Computed values

According to ωB97M-V//ωB97X-D3(BJ), gaseous TaCl4(OPh) (name: tetrachloro(phenoxo)tantalum) has a C 2p contribution to the orbital from which the electron is removed in vertical ionisation of 80 %, an O 2p contribution to the orbital from which the electron is removed in vertical ionisation of 12 % and an RMS radius of the vertically ionized orbital of 2.2 Å.

According to HSE06 ΔSCF on r2SCAN+rVV10 geometries, an O atom (in C10H12HfLaO3; bonded to H, Hf and La) of the adsorbed product of the step Hf-O-H* + LaCp3 → Hf-O-La(C5H5)2* + CpH (earlier: HfCl4 binds at O-H and loses Cl as HCl, then H2O replaces the grafted group's Cl with OH, releasing HCl (three times)) on hydroxylated α-cristobalite SiO₂(101) (single silanols, 4.9 OH/nm²) (surface concentration Γ = 0.61 nm⁻²) (remark: not checked against measurements; the product may have lower forms) has a shift in O 1s core ionisation energy relative to oxygen attached to 2 H in H₂O gas of -1.72 eV.

At the RPBE ΔSCF on r2SCAN+rVV10 geometries level, a Cl atom (in AlCl2; bonded to Al, and to Ru of the surface) of reacted AlCl3 (split into AlCl2 (on Ru) and Cl (on Ru)) on Ru(0001) (clean surface) (surface concentration Γ = 0.99 nm⁻²) (remark: its lab check passed, but had no case like this; other products may be lower) shows a BE(Cl 2p3/2) relative to the Fermi edge with single-line experimental calibration of 198.57 eV.

According to HSE06, an Y-for-Si substitution in 3C-SiC (F4̄3m, No. 216) (atoms exchanged with reservoirs of the pure elements) (remark: a hybrid suits this metal reservoir poorly; not checked against measurements) has a ΔH_f (E_F = E_VBM + E_g/2) of 4.48 eV, a stable charge state q at midgap E_F of -1 e, an energy of formation for net charge +1 with the electron chemical potential at the VBM of 4.28 eV, an energy of formation for net charge 0 with the electron chemical potential at the VBM of 4.66 eV and an energy of formation for net charge -1 with the electron chemical potential at the VBM of 5.59 eV.

At the B3LYP-D4/C-PCM level, the aqueous cleavage of the Ta-N bond of TaO(OH)2-NHTaO(OH)2 (a cluster model of the oxidised surface of a nitride of Ta) by HF with H3O⁺ (3 further explicit waters, etchant at 1 mol/L, its parts already together, a path on which the metal first binds the new group) (remark: this method missed its lab check; the metal has fewer neighbors than in many solids, so may react far more easily than its film; the metal may hold too few waters; ωB97M-V's barriers on metals are below measured ones; forms with a further bridge, which can be much lower, were left out) shows a free energy rise between the two structures that determine the ωB97M-V barrier (25 °C) of 46.7 kJ/mol.

According to r2SCAN+rVV10, the reaction Si-O + HCl → Si-Cl + H-O of one molecule with one Si-O bond in hybrid organosilica glass (SiCOH) with CH₂ substituted for one in four bridging oxygens (simulation cell Si₃₂C₁₆O₄₈H₃₂) (bond with the minimum transition-state energy among those sampled) (remark: barely checked against measurements; the glass is a bond-switching model; probably about 0.2 eV too low, to judge by coupled cluster on molecules; the attacked bond doesn't fully break) has an energy barrier relative to the most stable pre-reaction complex at the bond of 1.31 eV.

At the rev-vdW-DF2 level, the reaction MoOCl4* → MoOCl3* + Cl* on Mo(110) precovered with 3.6 C2H5 per nm² (1.12 nm² cell) (remark: the layer rearranges into a higher form than its reference, and a lower one may exist) shows a transition-state Mo–Cl bond length for the bond being broken of 2.90 Å, a rigid-slab imaginary frequency at the first-order saddle point, given as a positive number of 40 1/cm, a transition-state net Bader charge of the adsorbate of -2.32 e and a ZPVE correction to the forward barrier height of -0.01 eV.

At the transition-state theory on r2SCAN+rVV10 level, the reaction Si-CH3 + NH3 → Si-NH2 + CH4 of one molecule with one Si-CH3 bond in Si₃₀C₁₀O₅₅H₃₀ supercell representing OSG (SiCOH) with 1 terminal methyl per 3 Si (one representative site, d(Si–C) = 1.83 Å, attacked Si bound to 3 O + 1 C, leaving C to 3 H + 1 Si, ∠Si–C–X = 108°, 112°, 113°) (remark: not checked against measurements; the glass is a bond-switching model; no tunnelling or back reaction) shows a pre-exponential factor including the ZPE term at 900 °C (log10 of the value in s⁻¹) of 12.2.

According to r²SCAN, a Zn atom (bonded to 5 O; 3.62 Å from the defect) at an O vacancy holding two H (charge 0; as two H on metals; the missing O was bonded to 3 In and 1 Ga; nearest metals Ga at 1.7 Å, In at 2.1 Å, In at 2.3 Å, In at 2.6 Å and Zn at 3.4 Å) in a-InGaZnO₄ (remark: not checked against measurements; a learned potential made the glass; with the core hole its sign may differ) has a Zn 1s binding energy shift in the initial-state approximation, relative to the Zn mean in the pristine film of 0.19 eV and an initial-state chemical shift of the Zn 1s XPS binding energy from the same atom's defect-free value of 0.26 eV.

According to ωB97M-V//ωB97X-D3(BJ), gaseous SnBr3 (name: tin tribromide) has a cation energy change on optimisation from the neutral molecule's geometry of -0.89 eV and an energy of the optimised anion relative to the vertically formed anion of -0.71 eV.

At the scalar-relativistic r2SCAN level, an isolated system of one neutral yttrium atom and one neutral tantalum atom (lowest of the calculated electronic states) shows an energy of the next electron configuration found above the lowest at 0.35 Å separation of 0.86 eV, an energy of the next electron configuration found above the lowest at 0.9 Å separation of 0.23 eV, an energy of the next electron configuration found above the lowest at 1 Å separation of 0.94 eV, an energy of the next electron configuration found above the lowest at 1.1 Å separation of 0.97 eV, an energy of the next electron configuration found above the lowest at 1.2 Å separation of 0.57 eV and an energy of the next electron configuration found above the lowest at 1.4 Å separation of 0.30 eV.

According to PBEsol, a stack of orthorhombic Hf0.5Zr0.5O2 between W(001) electrodes (at interface 2) (remark: one small model of the interface; the same calculation in HSE06 failed its lab check on electron barriers) has a Φ_B,p at the metal/oxide interface of 2.83 eV.

According to HSE06, a Pb-for-Hf substitution in baddeleyite-type HfO₂ (total magnetic moment 1 μB for q = +1 and 0 μB for q = 0) (remark: the host itself traps this carrier about as well) has a (+1/0) donor level above the valence band of 0.20 eV and a (+1/0) donor level below the conduction band of 5.52 eV.

According to B3LYP-D4/C-PCM, the first transition state in the aqueous oxidation of the Si-Ge bond of Si(OSiH3)2(GeH3)-GeH3 (a cluster model of SiGe under its native oxide) by peracetic acid (3 further explicit waters, etchant at 1 mol/L, multistep oxidation; at this point: Si-O forms and H transfer) has a Si–Ge distance to the leaving group of 2.396 Å, a magnitude of the imaginary frequency ν‡ of 183 1/cm, a forming Si–O bond distance of 2.214 Å and an entering group–reaction centre–leaving group angle of 81 deg.

According to r2SCAN with HSE06 band edges, an As-for-Ti substitution in cubic SrTiO₃ (atoms exchanged with reservoirs of the pure elements) (remark: not checked against measurements) has a ΔH_f (E_F = E_VBM + E_g/2) of 5.63 eV and a stable charge state q at midgap E_F of 1 e.

At the HSE06 level, a Si atom (bonded to 4 Si at 2.32 to 2.34 Å; 2.8 Å from the defect's centre; 7.7 Å into the Si from the interface) at interstitial H (charge +1; 8.1 Å into the Si from the interface) in a stack of SiO₂-on-Si(001) system compressed by 1.5% along both in-plane axes (remark: one small model of the interface) shows a q_IAO(Si) in the ground state of 0.00 e.